Calculations on B1-phase GaN with Ge occupying 6.25% of the cation sites and 2.08% of the cation sites vacant for charge compensation (stress-free, one quasi-random Ga44Ge3N48 cell) with HSE06 on r²SCAN+rVV10 geometries (remark: this method missed its lab check) yield a theoretical bandgap energy (counting any defect levels) of 1.89 eV. With transition-state theory on r²SCAN+rVV10, we obtain for the reaction [C4H9S]* + AlMe2(OiPr) → Me* + [C4H9S]AlMe(OiPr) (AlMe2(OiPr) = isopropoxodimethylaluminium) at a full inhibitor layer of butanethiol (bound by BuSH → C4H9S* + ½ H2; 5.7 per nm²) on clean (0001) facet of Ru (1.57 nm² cell, gas at 10 Pa) (remark: not checked against measurements; from a constrained structure, not a true saddle; with estimated vibrations) a log10 of the net rate per site in s⁻¹ at 150 °C, for this reaction in the absence of competing ones of -22.7, a log10 of the net rate per site in s⁻¹ at 250 °C, for this reaction in the absence of competing ones of -18.8 and a log10 of the net rate per site in s⁻¹ at 350 °C, for this reaction in the absence of competing ones of -16.2. With DFT (r2SCAN), we obtain for a Ga atom (neighbours O at 1.91, 1.91, 1.95, 2.00 and 2.08 Å; nearest metal Zn at 2.89 Å; 4.31 Å from the defect) at an O vacancy (charge +1; the missing O was bonded to 2 Ga and 1 Zn; nearest metals Ga at 1.7 Å, Ga at 1.8 Å, Zn at 2.2 Å, Zn at 3.0 Å and Ga at 3.0 Å) in amorphous Ga-Zn-O with Ga:Zn = 2:1 (remark: not checked against measurements; a learned potential made the glass; this method's Ga and In couplings were 30 to 70% too small in two measured radicals; the isotropic part lacks core polarization; this form is never the stable one in HSE06) a ⁶⁹Ga isotropic hyperfine coupling constant of 100 MHz, a ⁶⁹Ga principal HFCC (smallest in magnitude) of 96.0 MHz, a principal ⁶⁹Ga hyperfine coupling constant of intermediate magnitude of 96.0 MHz and a principal ⁶⁹Ga hyperfine coupling constant of largest magnitude of 107 MHz. Calculations on the reaction Si-O + HF → Si-F + H-O of one molecule with one Si-O bond in amorphous Hf2Si2O5N2 (at one 1.64 Å bond picked for a low transition state and for a low product, with the attacked Si bonded to 3 O and 1 N, and the leaving O to 1 Si and 2 Hf at angles of 90° and 138° to the bond, in the product) with r²SCAN+rVV10 (remark: a learned potential made the glass; other bonds change too; the attacked bond doesn't fully break) yield a QTAIM charge of the attacked Si center of 3.20 e, a Bader charge q(O) of the leaving atom of -1.45 e, a net atomic charge of the molecule's F from Bader analysis of -0.87 e and a partial charge (Bader) on the transferred H of 0.66 e. With rev-vdW-DF2, we obtain for the bond scission of adsorbed CH₃CH(CH₃)NC(CH₃)O that gives CH₃CH(CH₂)NC(CH₃)O* and H* on cobalt (0001) a C-H separation at the saddle point for the dissociating bond of 1.58 Å, a ν‡ (magnitude of the imaginary frequency, fixed slab) of 934 cm⁻¹, a Bader charge on the adsorbate in the transition state (net) of -0.76 e and a zero-point energy contribution to the forward activation barrier of -0.16 eV. Calculations on a parallel heterobilayer of CdBr₂ on InSe with AbbA BcA stacking (sites lettered from the bottom, anions in capitals, strained to a common lattice) with r²SCAN+rVV10 (remark: not checked against measurements) yield an interlayer spacing d (between the facing atomic planes) of 3.187 Å, an electrostatic potential jump from the vacuum below to the vacuum above of 73.4 mV, an ω_shear (rigid layers) of 12.6 cm⁻¹, a layer-breathing phonon frequency with the layers treated as rigid of 24.6 cm⁻¹ and an interlayer charge transfer (electrons moved from the lower to the upper layer) of -1.67 ×10¹² cm⁻². Calculations on an In atom (bonded to 6 O; to 5 O without the defect; 3.97 Å from the defect) at an O vacancy (charge 0; the missing O was bonded to 2 In and 2 Zn; nearest metals In at 1.6 Å, In at 1.9 Å, Zn at 2.4 Å, Zn at 3.1 Å and Ga at 3.6 Å) in low-density a-InGaZnO₄ model with ρ = 5.53 g·cm⁻³ with LAK on r²SCAN geometries (remark: such values missed their lab check, which had only other elements; a learned potential made the glass) yield a C_Q (e²qQ/h) of ¹¹⁵In of 279 MHz. With DFT (r2SCAN), we obtain for O at the coincidence interface of Mo(110) with Ti-terminated TiN(111) (one solute atom per 0.98 nm², matched at 14:13 surface cells, rotated by 0.8°, TiN strained by 0.2% and -2.7%) (remark: this method missed its lab check; an idealized interface, with no sites tried inside the TiN) a solute-induced change in the work of separation per solute atom in the Rice-Wang model, solute on the TiN side after fracture (negative = embrittling) of -2.08 eV and a change in Griffith work of interfacial separation due to the solute, per unit area, solute on the TiN free surface after cleavage of -0.34 J m⁻².